amorphous In-Ga-Zn oxide (In:Ga:Zn = 2:1:2), In atom (bonded to 5 O; 2.57 Å from the defect) at an O vacancy holding two H (charge +2; as one H on metal and a hydroxyl; the missing O was bonded to 3 In and 1 Zn; nearest metals Zn at 1.9 Å, In at 2.1 Å, In at 2.2 Å, Ga at 3.7 Å and In at 3.8 Å); LAK on r2SCAN geometries (remark: such values missed their lab check, which had only other elements; a learned potential made the glass); ¹¹⁵In quadrupolar coupling constant C_Q -191 MHz
a-InGaZnO4 cooled at a rate of 3 × 10¹² K/s, In atom (bonded to 6 O at 2.10 to 2.55 Å), no defects, quench #6; r2SCAN with semicore states (remark: such values missed their lab check, which had only other elements; a learned potential made the glass; the sign means little, as η is near 1); ¹¹⁵In quadrupolar coupling constant C_Q 265 MHz
a-InGaO (In:Ga = 1:1), In atom (bonded to 6 O at 2.08 to 2.38 Å), no defects, quench #8; r2SCAN with semicore states (remark: such values missed their lab check, which had only other elements; a learned potential made the glass); ¹¹⁵In quadrupolar coupling constant C_Q 306 MHz
a-InZnO (In:Zn = 1:5), In atom (bonded to 4 O and 2 H; to 5 O without the defect; 1.83 Å from the defect) at an O vacancy holding two H (charge 0; as two H on metals; the missing O was bonded to 2 In and 2 Zn; nearest metals Zn at 2.1 Å, Zn at 2.1 Å, In at 2.2 Å, In at 2.8 Å and Zn at 3.2 Å); LAK on r2SCAN geometries (remark: such values missed their lab check, which had only other elements; a learned potential made the glass); ¹¹⁵In quadrupolar coupling constant C_Q 302 MHz
a-InGaO (In:Ga = 2:1), In atom (bonded to 5 O; 3.08 Å from the defect) at an O vacancy holding one H (charge -1; as H on metal; the missing O was bonded to 2 In and 1 Ga; nearest metals Ga at 1.6 Å, In at 1.9 Å, In at 2.4 Å, In at 3.1 Å and Ga at 3.1 Å); LAK on r2SCAN geometries (remark: such values missed their lab check, which had only other elements; a learned potential made the glass; metals trap two of the electrons, and in HSE06 such forms are almost never as stable as charge +1); ¹¹⁵In quadrupolar coupling constant C_Q -180 MHz
amorphous 5:1:3 indium-gallium-zinc oxide, In atom (bonded to 5 O; to 4 O without the defect; 3.64 Å from the defect) at an O vacancy holding one H (charge +1; as H on metal; the missing O was bonded to 4 In; nearest metals In at 2.0 Å, In at 2.0 Å, In at 2.3 Å, In at 3.6 Å and In at 3.6 Å); r²SCAN (remark: such values missed their lab check, which had only other elements; a learned potential made the glass); ¹¹⁵In quadrupolar coupling constant C_Q 222 MHz; ηQ 0.87
a-In2O3, In atom (bonded to 6 O; 3.02 Å from the defect) at interstitial H (charge -1; as H on metal; nearest metals In at 1.9 Å, In at 2.0 Å, In at 2.8 Å, In at 3.0 Å and In at 3.3 Å); HSE06 on r2SCAN geometries (remark: such values missed their lab check, which had only other elements; a learned potential made the glass; usually not the lowest form at this charge); ¹¹⁵In quadrupolar coupling constant C_Q -278 MHz
amorphous 10:1:1 indium-gallium-zinc oxide, In atom (bonded to 5 O; 3.45 Å from the defect) at interstitial H (charge -1; as a hydroxyl; nearest metals In at 2.6 Å, In at 2.6 Å, In at 2.7 Å, In at 2.8 Å and In at 3.1 Å); LAK on r2SCAN geometries (remark: such values missed their lab check, which had only other elements; a learned potential made the glass; it may ionize in a larger cell; metals trap two of the electrons, and in HSE06 such forms are almost never as stable as charge +1); ¹¹⁵In quadrupolar coupling constant C_Q 243 MHz
amorphous 4:1:1 indium-gallium-zinc oxide, In atom (bonded to 6 O; 3.72 Å from the defect) at interstitial H (charge -1; as H on metal; nearest metals Zn at 1.6 Å, In at 1.9 Å, Ga at 2.8 Å, In at 2.9 Å and Ga at 3.0 Å); r²SCAN (remark: such values missed their lab check, which had only other elements; a learned potential made the glass; usually not the lowest form at this charge; includes a lasting rearrangement of the glass); ¹¹⁵In quadrupolar coupling constant C_Q 114 MHz; ηQ 0.33
amorphous In-Zn oxide (In:Zn = 1:3), In atom (bonded to 5 O at 2.10 to 2.19 Å), defect-free, quenched sample 6; r2SCAN with semicore states (remark: such values missed their lab check, which had only other elements; a learned potential made the glass); ¹¹⁵In quadrupolar coupling constant C_Q 175 MHz
amorphous 2:3:1 indium-gallium-zinc oxide, In atom (bonded to 5 O at 2.09 to 2.23 Å), no defects, quench #7; LAK on r2SCAN geometries (remark: such values missed their lab check, which had only other elements; a learned potential made the glass); ¹¹⁵In quadrupolar coupling constant C_Q 271 MHz
amorphous 2:1:3 indium-gallium-zinc oxide, In atom (bonded to 6 O; to 5 O without the defect; 3.90 Å from the defect) at an O vacancy (charge +2; the missing O was bonded to 3 In and 1 Zn; nearest metals In at 2.3 Å, In at 2.3 Å, In at 2.4 Å, Zn at 2.8 Å and Zn at 3.3 Å); LAK on r2SCAN geometries (remark: such values missed their lab check, which had only other elements; a learned potential made the glass); ¹¹⁵In quadrupolar coupling constant C_Q -200 MHz
a-InZnO (In:Zn = 1:2), In atom (bonded to 6 O at 2.11 to 2.27 Å) (the lower in coupling of 2 such), no defects, quench #3; r2SCAN with semicore states (remark: such values missed their lab check, which had only other elements; a learned potential made the glass; the sign means little, as η is near 1); ¹¹⁵In quadrupolar coupling constant C_Q 55 MHz
amorphous In-Ga-Zn oxide (In:Ga:Zn = 3:2:1), In atom (bonded to 5 O and 1 H; to 6 O without the defect; 1.95 Å from the defect) at an O vacancy holding two H (charge 0; as two H on metals; the missing O was bonded to 1 In and 2 Ga; nearest metals Ga at 2.1 Å, In at 2.1 Å, Ga at 2.4 Å, Ga at 3.2 Å and In at 3.7 Å); r²SCAN (remark: such values missed their lab check, which had only other elements; a learned potential made the glass); ¹¹⁵In quadrupolar coupling constant C_Q 148 MHz; ηQ 0.51
a-InZnO (In:Zn = 2:1), In atom (bonded to 5 O; 2.61 Å from the defect) at interstitial H (charge +1; as a hydroxyl; nearest metals Zn at 2.4 Å, In at 2.6 Å, In at 2.8 Å, In at 2.8 Å and In at 3.4 Å); r²SCAN (remark: such values missed their lab check, which had only other elements; a learned potential made the glass; includes a lasting rearrangement of the glass); ¹¹⁵In quadrupolar coupling constant C_Q 261 MHz; ηQ 0.29
amorphous 1:3:6 indium-gallium-zinc oxide, In atom (bonded to 6 O at 2.07 to 2.36 Å), no defects, quench #7; r2SCAN with semicore states (remark: such values missed their lab check, which had only other elements; a learned potential made the glass; the sign means little, as η is near 1); ¹¹⁵In quadrupolar coupling constant C_Q 247 MHz